pseudomorphic Ti/Rh(100), 1 monolayer
functional: r²SCAN+rVV10
work function: 3.89 eV
shortest distance from the first layer to substrate Rh: 2.61 Å
Bader charge per atom of the first layer: 0.78 e
magnitude of the top layer's Hirshfeld spin moment per atom: 1.53 μB
top layer's d-band centre relative to the Fermi level: 0.98 eV

Si1 Ti1 (Pnma), substrate-free layer, 0.73 nm thick, parallel to the (010) plane, 4 atomic layers
functional: PBEsol on rescaled r²SCAN geometries
remark: this method missed its lab check on elements' work functions
work function: 4.02 eV

pseudomorphic V/Rh(110), 1 monolayer
functional: r²SCAN+rVV10
remark: the slab's magnetism may be an artefact
work function: 3.71 eV
shortest distance from the first layer to substrate Rh: 2.45 Å
Bader charge per atom of the first layer: 0.91 e
magnitude of the top layer's Hirshfeld spin moment per atom: 1.62 μB
top layer's d-band centre relative to the Fermi level: 0.27 eV

CH adlayer on the Mo/Si-terminated (110) surface of tetragonal MoSi2, 1.25 nm² cell
functional: rev-vdW-DF2
work function (6.4 per nm²): 4.21 eV
mean Bader charge per adsorbate (6.4 per nm²): -1.55 e
work function (8.0 per nm²): 4.07 eV
mean Bader charge per adsorbate (8.0 per nm²): -1.54 e